HSEsol run on CrHf2N3 [Immm], (001) surface, film 4.6 angstroms in thickness finished: calculated band-gap energy = 0.00 eV